Formula	Symmetry	Case	Functional	Remark	Work function [eV]
W-Mo compound W₂Mo	P3̄m1	(101̄0) surface, thickness t = 7.7 Å	PBEsol	-	4.48
L12 Fe₃Pt(111) surface	Pm3̄m	thickness t = 6.4 Å	PBEsol	-	5.02
Heusler Co2MnSi	Fm-3m	(110) surface, 5.8 Å film	PBE	-	4.57
tungsten molybdenum silicide W₂MoSi₆	C222	(001) surface, thickness t = 19.8 Å	r2SCAN+rVV10	-	4.24
Mg-Zr compound MgZr	R3̄m	(112̄0) surface, thickness t = 7.6 Å	r2SCAN	-	3.45
Mo₄SSeTe₆	Pm	freestanding sheet, number of layers: 1	PBE+D3(BJ)	doubtful	4.69
Pd-Au-Sn compound PdAuSn₈	C222	(010) surface, thickness t = 17.6 Å	PBEsol	-	3.97
AuCu5	-	(001) film, about 13 Å thick ({111} on the underlying cubic axes), with Mg for the outermost Cu	PBE	-	3.61